Calculated properties

According to GGA-PBEsol, migration of the Zn(Ga)–V(Ga) pair in zinc-blende gallium arsenide (path: the lowest for long-range travel, charge -4) (remark: the pair may not be bound; a rival form or path lies close; the same calculation in r2SCAN missed its lab check) has a migration volume ΔVm = ∂Em/∂P of 0.6 Å3, a strain derivative of the migration barrier for biaxial strain in the (001) plane (tensile positive), minimum over orientations of -48 meV/%, a dE_m/dε for in-plane biaxial strain, (001) plane (ε > 0 in tension, max. over orientations) of 73 meV/%, a smallest signed change in migration barrier per unit tensile strain over all orientations, uniaxial stress along [110] of -26 meV/% and a (∂Em/∂ε)_max over orientations, uniaxial stress along [110], tension positive of 58 meV/%.
According to HSE06, Si migration by the interstitial mechanism in cubic Y2O3 (Ia-3) (path: the lowest for long-range travel, charge 0) (remark: a rival form or path lies close; not checked against measurements) has a migration volume ΔVm = ∂Em/∂P of 1.3 Å3, a strain derivative of the migration barrier for biaxial strain in the (001) plane (tensile positive), minimum over orientations of -82 meV/%, a dE_m/dε for in-plane biaxial strain, (001) plane (ε > 0 in tension, max. over orientations) of 54 meV/%, a smallest signed change in migration barrier per unit tensile strain over all orientations, uniaxial stress along [110] of -61 meV/% and a (∂Em/∂ε)_max over orientations, uniaxial stress along [110], tension positive of 52 meV/%.
According to HSE06, La migration by the vacancy mechanism in cubic Sc2O3 (Ia-3) (path: the lowest for long-range travel, on Sc's site, paired with a vacancy of Sc, charge -3) (remark: a rival form or path lies close; not checked against measurements) has a migration volume ΔVm = ∂Em/∂P of -3.7 Å3, a strain derivative of the migration barrier for biaxial strain in the (001) plane (tensile positive), minimum over orientations of 8 meV/%, a dE_m/dε for in-plane biaxial strain, (001) plane (ε > 0 in tension, max. over orientations) of 105 meV/%, a smallest signed change in migration barrier per unit tensile strain over all orientations, uniaxial stress along [110] of -52 meV/% and a (∂Em/∂ε)_max over orientations, uniaxial stress along [110], tension positive of 71 meV/%.
According to r²SCAN, migration of the Sn(Zn)–V(Zn) pair in cubic zinc sulfide (path: the lowest for long-range travel, charge 0) (remark: a rival form or path lies close; not checked against measurements) has a migration volume ΔVm = ∂Em/∂P of 4.3 Å3, a strain derivative of the migration barrier for biaxial strain in the (001) plane (tensile positive), minimum over orientations of -45 meV/%, a dE_m/dε for in-plane biaxial strain, (001) plane (ε > 0 in tension, max. over orientations) of 38 meV/%, a smallest signed change in migration barrier per unit tensile strain over all orientations, uniaxial stress along [110] of -25 meV/% and a (∂Em/∂ε)_max over orientations, uniaxial stress along [110], tension positive of 41 meV/%.
At the GGA-PBEsol level, Si migration by the interstitial mechanism in CaF2 (Fm-3m) (path: the lowest for long-range travel, charge 0) (remark: a rival form or path lies close; not checked against measurements) shows a migration volume ΔVm = ∂Em/∂P of 1.4 Å3, a strain derivative of the migration barrier for biaxial strain in the (001) plane (tensile positive), minimum over orientations of -77 meV/%, a dE_m/dε for in-plane biaxial strain, (001) plane (ε > 0 in tension, max. over orientations) of 44 meV/%, a smallest signed change in migration barrier per unit tensile strain over all orientations, uniaxial stress along [110] of -93 meV/% and a (∂Em/∂ε)_max over orientations, uniaxial stress along [110], tension positive of 54 meV/%.